Calculated properties

We ran r²SCAN on a Zn atom (bonded to 4 O; 3.65 Å from the defect) at interstitial H (charge -1; as a hydroxyl; nearest metals Zn at 2.4 Å, Ga at 2.4 Å, Ga at 2.5 Å, In at 2.7 Å and Zn at 2.7 Å) in amorphous InGaZnO4 cooled from the melt at 270 K/ps (remark: not checked against measurements; a learned potential made the glass; the structure isn't a minimum in HSE06; it may ionize in a larger cell; metals trap two of the electrons, and in HSE06 such forms are almost never as stable as charge +1; without the cell's charged background, about 0.2 eV higher per unit of positive charge; with the core hole its sign may differ) and found that its initial-state Zn 1s core-level binding energy shift relative to the Zn average in the defect-free film is 0.00 eV and its ΔE_B(Zn 1s, initial state) with respect to the same site in the defect-free cell is 0.00 eV.